{"formula": "Mg₃IrCu₂", "sg": "P-3m1", "case": "(10-10) face, 11.4-Å-thick slab", "xc": "TM", "remark": "doubtful: it includes the strain energy of another functional's geometry", "surface formation energy [J/m²]": 1.78}